According to DFT (r2SCAN), orthorhombic Ba$_{3}$ZrO$_{5}$ (space group Amm2) has a mass per unit volume of 5.92 g/cm³, a decomposition energy ΔE$_{d}$ (compound minus competing phases) of 15 meV per atom and a cohesive energy (E$_{coh}$) of 6.12 eV/atom.

According to DFT (PBEsol), rhombohedral BaAu$_{2}$H$_{2}$ (space group R3m) has a mass per unit volume of 9.12 g/cm³ and a density of states at the Fermi level of 0.21 per eV per atom.

According to DFT (r2SCAN), rhombohedral InPb$_{2}$Bi (space group R-3m) has a mass per unit volume of 10.13 g/cm³, a cohesive energy (E$_{coh}$) of 2.50 eV/atom and a density of states at the Fermi level of 0.59 per eV per atom.

According to r2SCAN+rVV10, Y2ScSi2 (space group P4/mbm) has a mass per unit volume of 4.18 g/cm³, a decomposition energy ΔE$_{d}$ (compound minus competing phases) of -5 meV per atom, a cohesive energy (E$_{coh}$) of 5.36 eV/atom and a density of states at the Fermi level of 0.54 per eV per atom.

At the DFT (r2SCAN) level, rhombohedral As$_{3}$P (space group R3m) shows a mass per unit volume of 4.63 g/cm³, a cohesive energy (E$_{coh}$) of 2.95 eV/atom and a density of states at the Fermi level of 0.13 per eV per atom.

At the DFT (r2SCAN) level, HoBiHg2O6 (space group R-3) shows a mass per unit volume of 10.22 g/cm³ and a decomposition energy ΔE$_{d}$ (compound minus competing phases) of 41 meV per atom.

According to DFT (r2SCAN), tetragonal MgAgAlSb$_{2}$ (space group P-4m2) has a mass per unit volume of 5.13 g/cm³, a decomposition energy ΔE$_{d}$ (compound minus competing phases) of 176 meV per atom, a cohesive energy (E$_{coh}$) of 2.76 eV/atom and a density of states at the Fermi level of 0.17 per eV per atom.

At the DFT (PBEsol) level, Cu₂Pd₅Pr (space group I4/mmm, no. 139) shows a mass per unit volume of 10.76 g/cm³ and a density of states at the Fermi level of 0.31 per eV per atom.

According to DFT (r2SCAN), rhombohedral Sc$_{2}$(CN$_{2}$)$_{3}$ (space group R-3c) has a mass per unit volume of 2.35 g/cm³, a decomposition energy ΔE$_{d}$ (compound minus competing phases) of -67 meV per atom and a cohesive energy (E$_{coh}$) of 6.28 eV/atom.

At the DFT (r2SCAN) level, trigonal Li$_{3}$Cu$_{2}$Al (space group P-3m1) shows a mass per unit volume of 3.54 g/cm³, a decomposition energy ΔE$_{d}$ (compound minus competing phases) of 22 meV per atom, a cohesive energy (E$_{coh}$) of 2.80 eV/atom and a density of states at the Fermi level of 0.33 per eV per atom.

According to DFT (r2SCAN), BiRh₂Dy (space group Fm3̄m, no. 225) has a mass per unit volume of 12.61 g/cm³ and a density of states at the Fermi level of 1.054 per eV per atom.

At the DFT (r2SCAN) level, VNiSb (space group F-43m) shows a mass per unit volume of 7.61 g/cm³, a decomposition energy ΔE$_{d}$ (compound minus competing phases) of 36 meV per atom, a cohesive energy (E$_{coh}$) of 4.18 eV/atom and a density of states at the Fermi level of 0.59 per eV per atom.

In experiments on Na0.5Bi0.5TiO3 (alloy, rhombohedral perovskite, R3c), the density is 6.01 g/cm³ (ceramic, X-ray density, powder XRD Rietveld). According to DFT (r2SCAN), NaBiTi2O6 (space group Pc) has a mass per unit volume of 5.96 g/cm³, a decomposition energy ΔE$_{d}$ (compound minus competing phases) of 8 meV per atom and a cohesive energy (E$_{coh}$) of 5.62 eV/atom.

At the DFT (r2SCAN) level, tetragonal SmNb$_{17}$O$_{44}$ (space group I-4) shows a mass per unit volume of 4.71 g/cm³ and a decomposition energy ΔE$_{d}$ (compound minus competing phases) of 16 meV per atom.

At the DFT (r2SCAN) level, orthorhombic LuOsB$_{4}$ (space group Cmmm) shows a mass per unit volume of 11.43 g/cm³, a decomposition energy ΔE$_{d}$ (compound minus competing phases) of 7 meV per atom, a cohesive energy (E$_{coh}$) of 6.83 eV/atom and a density of states at the Fermi level of 0.16 per eV per atom.

According to DFT (r2SCAN), IrPtP (space group F-43m) has a mass per unit volume of 15.68 g/cm³, a decomposition energy ΔE$_{d}$ (compound minus competing phases) of 131 meV per atom, a cohesive energy (E$_{coh}$) of 5.75 eV/atom and a density of states at the Fermi level of 0.64 per eV per atom.